Crystal & Space group & measured & Functional & Remark & net magnetization [μB per atom] \\
\hline
NaCrSi2O6 & C2/c & - & SCAN & - & 0.30 \\
stannite copper cobalt tin sulphide & - & - & revPBE & in its own antiferromagnetic order & 0.00 \\
hexagonal ScOs2 & #194 & - & optB86b-vdW & - & 0.00 \\
A15 triniobium aluminide & - & - & rVV10 & - & 0.00 \\
berthierite (FeSb2S4) & - & - & revPBE & it relaxed far from the starting structure; in its own antiferromagnetic order & 0.00 \\
B2 RuAl & Pm-3m & - & revTPSS & - & 0.00 \\
δ-molybdenum mononitride & #186 & - & BEEF-vdW & - & 0.00 \\
szomolnokite (FeSO4·H2O) & #15 & - & PBE+U & in its own antiferromagnetic order & 0.00 \\
Fe2P-type Pd2Ge & - & - & PBE+D3 & - & 0.00 \\
tetragonal Zr2Ga & #140 & - & revTPSS & - & 0.00 \\
Fe3P & I-4 & saturation moment per atom 1.38 μB & B3LYP & in its own antiferromagnetic order & 0.00 \\
L10 TiRh & - & - & AM05 & - & 0.00 \\